Computed values

## gold, Au-vacancy-assisted migration of Au-site Pt, path: the lowest for long-range travel
r2SCAN meta-GGA results
activation energy for migration: 1.07 eV

## 4H-SiC [P63mc], Sn migration by the interstitial mechanism, path: the lowest for long-range travel within one plane, charge 0
HSE06 hybrid DFT results
remark: depends on the cell's size; not checked against measurements
activation energy for migration: 2.79 eV
activation volume for migration (positive when the barrier increases with pressure): 0.4 Å³
rate of change of the diffusion barrier with equibiaxial tensile strain in the (001) plane: 377 meV/%
lowest (signed) strain coefficient of the migration energy among orientations, under uniaxial tension along [100]: 99 meV/%
upper limit over orientations of the slope of hopping barrier versus tensile strain, uniaxial loading along [100]: 180 meV/%

## ruthenium, Ru-vacancy-assisted migration of Ru-site Ga, path: the lowest for long-range travel
r2SCAN meta-GGA results
activation energy for migration: 2.15 eV

## Nb adatom on Al/Nb-terminated D022 Al3Nb(112), unreconstructed surface
RPBE results
remark: the same calculation in r2SCAN missed its lab check on pure metals' adatoms; its lowest form is Nb on Al's site plus Al adatom; a lower path may exist; uses lower magnetic states in which it wasn't relaxed
Em∥, migration barrier in the [11-1] direction: 1.37 eV
ΔEf + ΔEm for diffusive transport along [11-1], stoichiometric crystal at 300 °C: 3.40 eV
ΔE_mig (∥ [11-1], relative to lowest metastable state on path): 0.65 eV
hopping barrier across [11-1]: 1.38 eV
diffusion activation energy Q = E_f + Em across [11-1], stoichiometric crystal at 300 °C: 3.41 eV
migration barrier across [11-1] relative to the lowest metastable state on the path: 0.56 eV